Computed values

When LaTiPt2Zn (I-4m2) (+0.75% biaxial strain in the (100) plane) is calculated with PBEsol, the wavenumber of the lowest-lying optical phonon at the Brillouin zone centre (negative if imaginary) is 77.84 1/cm.
When Be₂Zn₃S₅ (R3m, No. 160) is calculated with PBEsol, the wavenumber of the lowest-lying optical phonon at the Brillouin zone centre (negative if imaginary) is 55.03 1/cm, the mean electronic dielectric constant ε_∞ is 5.775, the lattice thermal conductivity perpendicular to the c axis at 300 K is 25.35 W/m·K, the isotropic average of the lattice thermal conductivity tensor at 300 K in the absence of isotopic disorder is 23.47 W/m·K, the mean long-wavelength refractive index is 2.403 and the birefringence (n_e − n_o) is 0.038.
We ran PBEsol on TiCuZnGe (Pmmm, No. 47) and found that its wavenumber of the lowest-lying optical phonon at the Brillouin zone centre (negative if imaginary) is 128.4 1/cm.
When CaZnGa (P63/mmc) (at 0.5 GPa) is calculated with HSE06, the wavenumber of the lowest-lying optical phonon at the Brillouin zone centre (negative if imaginary) is 43.32 1/cm.
We ran PBEsol on CuAu-ordered Ga₀.₅Al₀.₅N (P4̄m2, No. 115) and found that its wavenumber of the lowest-lying optical phonon at the Brillouin zone centre (negative if imaginary) is 251.5 1/cm, its lattice thermal conductivity perpendicular to the c axis at 300 K is 145.7 W/m·K and its isotropic average of the lattice thermal conductivity tensor at 300 K in the absence of isotopic disorder is 141.6 W/m·K.
We ran PET-OMat-S (machine-learned potential) on dilithium peroxide (P4₂/mnm, No. 136) (uniaxial [100] strain of -1.6%) and found that its wavenumber of the lowest-lying optical phonon at the Brillouin zone centre (negative if imaginary) is 160.1 1/cm.
When Ba₂ScSbO₆ (Fm3̄m, No. 225) ((001)-plane biaxial strain: +2.25%) is calculated with N12, the wavenumber of the lowest-lying optical phonon at the Brillouin zone centre (negative if imaginary) is 85.12 1/cm, the mean electronic dielectric constant ε_∞ is 4.416, the mean long-wavelength refractive index is 2.101 and the birefringence (n_e − n_o) is 0.009.
When MgLu₂IrO₆ (R3̄, No. 148) (lattice fixed to that of MgLu₂CoO₆) is calculated with SevenNet-l3i5 (machine-learned potential), the wavenumber of the lowest-lying optical phonon at the Brillouin zone centre (negative if imaginary) is 82.60 1/cm.
We ran PET-OMat-S (machine-learned potential) on TiIrPtAu (Pmmm, No. 47) and found that its wavenumber of the lowest-lying optical phonon at the Brillouin zone centre (negative if imaginary) is 90.57 1/cm.
We ran HSE06 on GdTaO4 (P2/c) (+2% biaxial strain in the (001) plane) and found that its wavenumber of the lowest-lying optical phonon at the Brillouin zone centre (negative if imaginary) is 91.94 1/cm.
When OsTlOCl₄ (C2/m, No. 12) (+3% biaxial strain parallel to (100), zero out-of-plane strain) is calculated with r2SCAN+rVV10, the wavenumber of the lowest-lying optical phonon at the Brillouin zone centre (negative if imaginary) is 36.75 1/cm.
When Sr2Ge4Te5S (C2/m) is calculated with MACE-MPA-0 (machine-learned potential), the wavenumber of the lowest-lying optical phonon at the Brillouin zone centre (negative if imaginary) is -114.8 1/cm.
When Hg₃WN₄ (I4̄2m, No. 121) is calculated with PBEsol, the wavenumber of the lowest-lying optical phonon at the Brillouin zone centre (negative if imaginary) is -27.48 1/cm.
We ran rVV10 on YHTeSe (Pm) and found that its wavenumber of the lowest-lying optical phonon at the Brillouin zone centre (negative if imaginary) is 33.31 1/cm.
We ran PBEsol on ordered Ga₀.₄Al₀.₆N (I4/mmm, No. 139) (under +1.2% shear between [110] and [001]) and found that its wavenumber of the lowest-lying optical phonon at the Brillouin zone centre (negative if imaginary) is 136.5 1/cm, its mean phonon thermal conductivity κ_ph at a temperature of 300 K is 22.91 W/m·K, its lattice thermal conductivity perpendicular to the c axis at 300 K is 24.97 W/m·K and its isotropic average of the lattice thermal conductivity tensor at 300 K in the absence of isotopic disorder is 23.03 W/m·K.
When CsAgPbF₆ (P312, No. 149) is calculated with r2SCAN, the wavenumber of the lowest-lying optical phonon at the Brillouin zone centre (negative if imaginary) is 26.00 1/cm, the mean electronic dielectric constant ε_∞ is 2.162 and the mean long-wavelength refractive index is 1.470.
When EuAgTeF (P4/nmm, No. 129) (lattice fixed to that of EuAgSeF) is calculated with PBEsol, the wavenumber of the lowest-lying optical phonon at the Brillouin zone centre (negative if imaginary) is 67.14 1/cm.
When In₃Ga₂P₂As₃ (R3m, No. 160) is calculated with PBEsol, the wavenumber of the lowest-lying optical phonon at the Brillouin zone centre (negative if imaginary) is 34.65 1/cm.
When Cr₇Ge (Pm3̄, No. 200) ((001)-plane biaxial strain: -0.5%) is calculated with PET-OMat-S (machine-learned potential), the wavenumber of the lowest-lying optical phonon at the Brillouin zone centre (negative if imaginary) is 152.2 1/cm.
When sodium tetraselenoantimonate (I4̄2m, No. 121) is calculated with PBEsol, the wavenumber of the lowest-lying optical phonon at the Brillouin zone centre (negative if imaginary) is 28.14 1/cm.
When CuBiZrS4 (Imma) (at 1 GPa) is calculated with SevenNet-0 (machine-learned potential), the wavenumber of the lowest-lying optical phonon at the Brillouin zone centre (negative if imaginary) is 32.46 1/cm.
When lithium platinate (C2/m, No. 12) (external pressure of 15 GPa) is calculated with r2SCAN+D3(BJ), the wavenumber of the lowest-lying optical phonon at the Brillouin zone centre (negative if imaginary) is 169.6 1/cm, the mean electronic dielectric constant ε_∞ is 5.123 and the mean long-wavelength refractive index is 2.264.
We ran HSE06 on AgZnVO₄ (I4̄, No. 82) ((100)-plane biaxial strain: +0.8%) and found that its wavenumber of the lowest-lying optical phonon at the Brillouin zone centre (negative if imaginary) is 59.36 1/cm.
We ran HSE06+D3(BJ) on niobium(IV) sulfide (R3̄m, No. 166) (external pressure of 1 GPa) and found that its wavenumber of the lowest-lying optical phonon at the Brillouin zone centre (negative if imaginary) is 241.1 1/cm.
When KTaF6 (Fm-3m) is calculated with r2SCAN (remark: doubtful: two programs disagree under PBEsol), the wavenumber of the lowest-lying optical phonon at the Brillouin zone centre (negative if imaginary) is 14.80 1/cm.
We ran r2SCAN+rVV10 on ordered Sn₀.₇₅Ge₀.₂₅S (Pm, No. 6) and found that its wavenumber of the lowest-lying optical phonon at the Brillouin zone centre (negative if imaginary) is 42.71 1/cm.
We ran PBEsol on V₂AlZn₅ (C222, No. 21) and found that its wavenumber of the lowest-lying optical phonon at the Brillouin zone centre (negative if imaginary) is 78.49 1/cm.
When Ga₃PSb₂ (Imm2, No. 44) is calculated with r2SCAN, the wavenumber of the lowest-lying optical phonon at the Brillouin zone centre (negative if imaginary) is 59.79 1/cm, the mean phonon thermal conductivity κ_ph at a temperature of 300 K is 22.08 W/m·K and the isotropic average of the lattice thermal conductivity tensor at 300 K in the absence of isotopic disorder is 22.78 W/m·K.
We ran EAM (force field) on PtAl (Pmmn, No. 59) (remark: doubtful: it relaxed to a cell whose proportions differ from the given one's by over 8%) and found that its wavenumber of the lowest-lying optical phonon at the Brillouin zone centre (negative if imaginary) is 82.32 1/cm.
We ran GFN1-xTB (tight binding) on ordered In₀.₄Al₀.₆P (I4̄m2, No. 119) and found that its wavenumber of the lowest-lying optical phonon at the Brillouin zone centre (negative if imaginary) is 51.73 1/cm.
When SnGeSeTe (P4mm) (at 3 GPa) is calculated with PBEsol, the wavenumber of the lowest-lying optical phonon at the Brillouin zone centre (negative if imaginary) is 38.25 1/cm.
When PdNiF₆ (R3̄, No. 148) is calculated with r2SCAN, the wavenumber of the lowest-lying optical phonon at the Brillouin zone centre (negative if imaginary) is 161.3 1/cm.